Hg3GeTe2F6 in C2/m by r²SCAN+rVV10 → nearest-neighbour Ge–F distance 1.81 Å, nearest-neighbour Hg–Te distance 2.65 Å